DFT results

Within r2SCAN+rVV10, orthorhombic Sr2IrO5 (Pna2_1) is found to have a B0 of 104 GPa.
Within r2SCAN+rVV10, cubic ordered GaAs0.75P0.25 (P-43m) is found to have a B0 of 78 GPa.